Formula	Space group	System	Theory	Remark	Result
reconstructed α-cristobalite SiO2(101) bearing NH2, after adsorption of 0.6 HCl/nm²	-	reaction HCl(g) → HCl(surface, split or whole), 1.63 nm² cell	r2SCAN+rVV10	not checked against measurements; the surface is metastable, as it has a lower form	mean ΔE_rxn from zero up to this coverage -0.70 eV
monoclinic hafnium dioxide	No. 14	N_O-Zr_Hf associate, charge 0, spin 1/2, on the O site with 3 Hf at a mean 2.08 Å, about C1 symmetry, nucleus: N with 2 Hf at 2.10 to 2.11 Å and 1 Zr at 2.19 Å, part of the defect and with the most spin	HSE	this charge is never the stable one	¹⁴N Fermi contact hyperfine constant 16.0 MHz; ¹⁴N anisotropic hyperfine constant b (A∥ = a + 2b) 36.1 MHz; ¹⁴N quadrupole coupling constant e²qQ/h 6.62 MHz; EFG asymmetry (Vxx − Vyy)/Vzz 0.05; ∫(ρ↑ − ρ↓) dV over the atom's Voronoi cell 0.847 electrons; s-orbital spin population in the atom's PAW sphere 0.016 electrons